According to LAK ΔSCF on r2SCAN geometries, a Ga atom (neighbours O at 1.85, 1.88, 2.02 and 2.09 Å; H at 1.68 Å; nearest metal Zn at 3.13 Å; 1.68 Å from the defect) at an O vacancy holding one H (charge -1; as H on metal; the missing O was bonded to 1 In, 1 Ga and 1 Zn; nearest metals Zn at 1.5 Å, Ga at 1.9 Å, In at 2.2 Å, Zn at 2.7 Å and In at 3.1 Å) in low-density a-InGaZnO₄ (ρ = 5.24 g/cm³) (remark: not checked against measurements; a learned potential made the glass; metals trap two of the electrons, and in HSE06 such forms are almost never as stable as charge +1; without the cell's charged background, about 0.2 eV higher per unit of positive charge) has a XPS chemical shift ΔEb of the Ga 2p level relative to its mean in the defect-free film of -0.08 eV.
According to HSE06 ΔSCF on r2SCAN geometries, a Ga atom (neighbours O at 1.83, 1.91, 1.99, 2.03 and 2.20 Å; nearest metal Zn at 2.98 Å; 2.49 Å from the defect) at an O vacancy (charge +2; the missing O was bonded to 1 In, 1 Ga and 2 Zn; nearest metals Zn at 1.7 Å, In at 2.3 Å, Ga at 2.5 Å, Zn at 3.1 Å and Zn at 3.3 Å) in non-crystalline In–Ga–Zn oxide with [In]:[Ga]:[Zn] = 1:1:2 (remark: not checked against measurements; a learned potential made the glass; includes a lasting rearrangement of the glass; without the cell's charged background, about 0.2 eV higher per unit of positive charge) has a XPS chemical shift ΔEb of the Ga 2p level relative to its mean in the defect-free film of 0.35 eV.
At the HSE06 ΔSCF on r2SCAN geometries level, the complex formed by the hydrogen interstitial and a sulfur atom occupying an oxygen lattice site in β-gallium oxide (charge +1, on the O site with 3 Ga at 1.84 to 1.94 Å, atom: Ga with 3 O at 1.81 to 1.86 Å and 1 S at 2.19 Å, 2.2 Å from the defect) (remark: such values missed their lab check, which had only other elements) shows a ΔEB(Ga 2p) relative to the same site in the perfect lattice of 0.42 eV and a Ga 2p BE shift referenced to the mean over Ga sites in the pristine host of 0.47 eV.